Simulation summary

At the PET-MAD-S 1.6 (machine-learned potential) level, SnSi₅ (space group P3m1) shows a lowest optical phonon at the zone centre (negative if imaginary) of 68.78 cm⁻¹.